compound & theory & remark & 0 K thermochemical limit for the reaction [eV] \\
\hline
dipolar dissociation (DD) channel e⁻ + SiH$_{2}$BrI → Br⁻ + [SiH$_{2}$I]⁺ + e⁻ (gas phase) & B2GP-PLYP-D3(BJ)//ωB97X-D3(BJ) & not checked against measurements & 8.15 \\
the gas-phase dissociative ionization e⁻ + HfCpMe3 → HfMe3 + Cp⁺ + 2 e⁻ & r²SCAN-D4//ωB97X-D3(BJ) & not checked against measurements & 12.67 \\